hydroxylated (-111)-oriented monoclinic HfO2 surface with 2.3 × 10¹⁴ terminal and 2.3 × 10¹⁴ bridging OH per cm², band of the antisymmetric Hf-O stretch of O bonded to three Hf (mixed with the skeletal bend at Hf bonded to Br and six O; one mode per cell) at the reacting site after the step O-H* + HfBr4 → O-HfBr3* + HBr, 1.3 nm² cell by r2SCAN+rVV10 (remark: such values missed their lab check in r2SCAN+rVV10; the product may have lower forms) -> harmonic wavenumber 666 cm-1, harmonic wavenumber with D in place of H 678 cm-1
alpha-quartz silicon(IV) oxide (P3_221), O–C defect pair (O(i)–C(Si)), charge 0, C1 symmetry, local vibrational mode: the 3rd highest of 5, mainly a stretch of O-O, in a phonon gap by HSE06 at r2SCAN's lattice (remark: its lab check passed, but had no case like this) -> harmonic wavenumber 1039 cm-1
β-trisilicon tetranitride, Si–Ge defect pair (SiN–GeSi), charge +3, Cs symmetry, local vibrational mode: the highest of 4, mainly a stretch of N-Si by PBEsol at r2SCAN's lattice (remark: may lie within the host's longitudinal optical band) -> harmonic wavenumber 1125 cm-1
clean Si(111)-2×2 with adatoms, band of the scissor of SiH2 bonded to Cl and Si (one mode per cell) at the reacting site after the step SiH2Cl2(g) → SiH2Cl* + Cl* (at an adatom and the nearest rest atom (bare Si and bare Si)), 1.5 nm² cell by GGA-PBEsol (remark: the product may have lower forms) -> harmonic wavenumber 869 cm-1
AlN(10-10), with one NH2 on each top Al and one H on each top N, band of the bend of NH bonded to three Al (the highest in wavenumber of 4 such; one mode per cell) at the reacting site after the step N-H* + SiMe3(NMe2) → N-SiMe3* + HNMe2, 0.9 nm² cell by rev-vdW-DF2 (remark: the product may have lower forms) -> harmonic wavenumber 1033 cm-1
uncovered (110) face of molybdenum, band of the skeletal bend at S bonded to C and three Mo (mixed with the Mo-S stretch of S bonded to C and three Mo; skeletal bend at Mo bonded to 10 Mo and S; one mode per cell) at the reacting site after the step EtSH → SEt* + H* (EtSH dissociates at a bond to H), 1.1 nm² cell by r2SCAN+rVV10 (remark: such values missed their lab check in r2SCAN+rVV10; the product may have lower forms) -> harmonic wavenumber 393 cm-1, harmonic wavenumber with D in place of H 367 cm-1
uncovered (0001) face of ruthenium, gain peak (mostly the O-H stretch of OH bonded to three Ru) in the infrared difference spectrum (after less before, reacting groups only, field normal to the surface, 20 cm-1 line width) of the step H2O → OH* + H* (H2O dissociates at a bond to H), 1.0 nm² cell by r2SCAN+rVV10 (remark: such values missed their lab check in r2SCAN+rVV10; the product may have lower forms) -> harmonic wavenumber 3760 cm-1
hydroxylated (0001) surface of α-Al2O3 at a bridging OH coverage of 15.3 nm⁻², band of the Mo-O stretch of O bonded to Al and Mo (one mode per cell) at the reacting site before the step O-H* + O-MoF5* → (O)2MoF4* + HF (earlier: MoF6 binds at O-H and loses F as HF), 1.4 nm² cell by rev-vdW-DF2 (remark: such values missed their lab check in r2SCAN+rVV10) -> harmonic wavenumber 839 cm-1